Simulation summary

4H-SiC [P63mc], Be on C's site, 4H polytype, charge +1, spin 3/2, on the quasi-cubic site of C, about C3v symmetry, nucleus: Si with 4 C at 1.87 to 1.89 Å, 4.79 Å from the atom with the most spin, mean of 6 alike by DD-PBE0 on HSE06 geometries (remark: this charge is never the stable one; the isotropic part lacks core polarization) => Si-29 contact hyperfine constant -2.97 MHz, anisotropic part b of the silicon-29 hyperfine interaction (where A∥ = a + 2b) -0.94 MHz
diamond cubic Si [Fd-3m], Sn on Si's site next to interstitial Cr, charge +1, spin 5/2, about C2v symmetry, nucleus: Si with 4 Si at 2.33 to 2.35 Å, 4.8 Å from the atom with the most spin, mean of 2 alike by DD-PBE0 on HSE06 geometries (remark: the isotropic part lacks core polarization) => Si-29 contact hyperfine constant -3.28 MHz, anisotropic part b of the silicon-29 hyperfine interaction (where A∥ = a + 2b) -0.27 MHz